Task: estimate the PBEsol result for a neutral Se antisite on the S site in SSe₃Zn₄ (No. 121) (32-atom host supercell, chemical potentials taken from the elemental phases).
Answer: defect formation enthalpy ΔHf 0.30 eV

Task: estimate the PBEsol result for a neutral N vacancy defect (site 1 of 3) in BaFeN₃ (No. 2) (30-atom host supercell, chemical potentials taken from the elemental phases).
Answer: defect formation enthalpy ΔHf 1.58 eV

Task: estimate the r2SCAN result for a neutral Sb antisite on the Y site in K₂SbTe₄Y (No. 10) (32-atom host supercell, chemical potentials taken from the elemental phases).
Answer: defect formation enthalpy ΔHf 4.25 eV

Q: What does r²SCAN+D3(BJ)-ATM give for a neutral N vacancy defect (site 1 of 3) in AsIn₄N₃ (No. 156) (32-atom host supercell, chemical potentials taken from the elemental phases)?
A: The defect formation enthalpy ΔHf is 1.63 eV.

Task: estimate the OFR2 result for a neutral Cu antisite on the Co site in Co₃CuNb₂ (No. 166) (24-atom host supercell, chemical potentials taken from the elemental phases) (remark: doubtful: it includes the strain energy of another functional's geometry).
Answer: defect formation enthalpy ΔHf 0.33 eV

Q: What does WC give for a neutral Cd antisite on the Zn site (site 3 of 5) in CdSeTe₅Zn₅ (No. 8) (36-atom host supercell, chemical potentials taken from the elemental phases) (remark: doubtful: it includes the strain energy of another functional's geometry)?
A: The defect formation enthalpy ΔHf is 0.18 eV.

Task: estimate the MACE-MPA-0 (machine-learned potential) result for the neutral C interstitial in AlS₂Sn (No. 166) (28-atom host supercell, chemical potentials taken from the elemental phases).
Answer: defect formation enthalpy ΔHf 3.34 eV

Q: What does r2SCAN give for a neutral P-on-Cu antisite (site 2 of 2) in Y2Cu2P3 (P-1) (28-atom cell, from the pure elements)?
A: The defect formation enthalpy ΔHf is 2.50 eV.